Calculated properties

CH3C(ads) on β-Mo2N(001) (Mo/N-term.) was studied in RPBE//rev-vdW-DF2 (remark: the same calculation in rev-vdW-DF2 missed its lab check), where its formation energy (against CH4(g) and H2(g)) equals 1.80 eV.

Within LAK on r2SCAN geometries, an O atom (bonded to 2 Ga and 1 Zn; 3.64 Å from the defect) at interstitial H (charge -1; as a hydroxyl; nearest metals Ga at 2.3 Å, Zn at 2.8 Å, Ga at 3.0 Å, Ga at 3.1 Å and Ga at 3.1 Å) in amorphous gallium-zinc oxide (5:1 Ga:Zn) (remark: such values missed their lab check; a learned potential made the glass; metals trap two of the electrons, and in HSE06 such forms are almost never as stable as charge +1) is found to have a quadrupole coupling C_Q of ¹⁷O of 4.70 MHz.

one Pt atom on substrate-free monolayer 1H-WSe2 with an isolated O_Se point defect in the top Se sublayer (at its adsorption site for approach from above) was studied in r2SCAN+rVV10, where its Bader charge of Pt equals -0.16 e, its Hirshfeld moment of Pt equals 0.00 μB, its net spin moment equals 0 μB, its shortest Pt-Se distance equals 2.33 Å and its shortest Pt-W distance equals 2.72 Å.

the first transition state in the aqueous cleavage of the Ga-N bond of Ga(OH)2(H2O)-NHGa(OH)2(H2O) (a cluster model of GaN) by H2O2 (keeping its O-O bond) (3 further explicit waters, etchant at 1 mol/L, a path on which the metal first binds the new group; at this point: Ga-O forms and H transfer) was studied in ωB97M-V/SMD//B3LYP-D4, where its Ga-N Wiberg bond order (bond to the leaving group) equals 0.51, its intrinsic atomic orbital charge on the central Ga equals 1.31 e, its intrinsic atomic orbital charge on the leaving N equals -0.95 e and its Ga-O Wiberg bond order (forming bond) equals 0.34.

An O atom (bonded to 1 Zn at 1.93 Å and 2 In at 2.02 to 2.10 Å; 6.3 Å into the amorphous In3GaZn2O8 from the interface) in a stack of amorphous Al2O3 on amorphous In3GaZn2O8 was studied in PBEsol ΔSCF on HSE06 geometries (remark: atoms' shifts narrowly missed their lab check; one small model of the interface), where its core-level O 1s binding-energy shift (relative to the mean line inside the amorphous In3GaZn2O8) equals -0.40 eV, its initial-state part of the O 1s shift (relative to the mean line inside the amorphous In3GaZn2O8) equals -0.38 eV and its final-state (screening) part of the O 1s shift (relative to the mean line inside the amorphous In3GaZn2O8) equals -0.02 eV.

Within PBE0-D3(BJ)//ωB97X-D3(BJ), the gas-phase ion-pair formation e⁻ + Ca(OH)2 → Ca(OH)⁺ + OH⁻ + e⁻ (remark: not checked against measurements) is found to have a thermochemical threshold energy at 0 K of 8.33 eV.

wurtzite Al0.75Sc0.25N with Mg on 2.08% of the cation sites and O on 2.08% of the anion sites (fully relaxed, single Al35Sc12MgN47O SQS) was studied in r2SCAN (remark: the same calculation in HSE06 missed its lab check), where its calculated band gap (counting any defect levels) equals 3.80 eV.

Within r2SCAN, polar orthorhombic ZrO2 (space group 29) with cation-site Yb at 6.25% and compensating O vacancies on 1.56% of the O sublattice (zero stress, one Zr30Yb2O63 SQS supercell, best unconstrained minimum-energy path found for switching 32 f.u.) (remark: not checked against measurements) is found to have a switching barrier of 27.1 meV per formula unit.

An O atom (bonded to 3 In at 2.06 to 2.12 Å) in amorphous InGaZnO4 (cooled at 270 K/ps) (defect-free, quenched sample 6) was studied in r2SCAN (remark: such values missed their lab check; a learned potential made the glass), where its quadrupole coupling C_Q of ¹⁷O equals 4.10 MHz and its field-gradient asymmetry η equals 0.08.

Within harmonic transition-state theory on rev-vdW-DF2, *CHCCHC → *CHCCC + *H on theta-CuAl2(001) (Al-terminated) (remark: this method missed its lab check on barriers) is found to have a log10 of the backward rate constant in s⁻¹ (300 °C, per site at unit coverages) of 4.9.

Ru(0001) under a methylated silica monolayer that faces it with 4 metal-bound oxygens per Si8O12 cell (representing a low-k dielectric) was studied in r2SCAN+rVV10 (remark: an idealized interface), where its shortest Ru-O distance equals 2.19 Å, its shortest Ru-Si distance equals 3.34 Å, its work function including the monolayer's own dipole equals 3.59 eV and its Bader charge of the monolayer per cell equals -2.44 e.

the reaction cyclo[CH(Si)CHCHCHCH]* → (Cp)* + Si* on Sc/Si-terminated ScSi(010) (axes c < a < b) was studied in rev-vdW-DF2 (remark: not checked against measurements; the program warned about an electronic state), where its reaction energy (each species adsorbed separately) equals -1.38 eV.